{"formula": "2×1-reconstructed Si(100) slab with both atoms of every dimer singly H-terminated", "case": "surface Si atom (bonded to 3 Si, and to O and Ru of the adsorbate; 1.2 Å below the adsorbate-free surface's top heavy atom) beside reacted RuO4 (split into O2Ru (on Si) and 2 × O (on Si)), 0.85 nm⁻² coverage", "xc": "r2SCAN ΔSCF on r2SCAN+rVV10 geometries", "remark": "its lab check passed, but had no case like this; other products may be lower", "Si 2p3/2 binding energy (referenced to the vacuum level of the adsorbate-free surface, calibrated to one measured line) [eV]": 104.80, "Si 2p3/2 relative binding energy (substrate line set to zero) [eV]": 0.95, "initial-state contribution to the substrate-referenced silicon 2p3/2 binding-energy shift [eV]": 0.73, "Si 2p3/2 final-state shift vs. the substrate line [eV]": 0.22}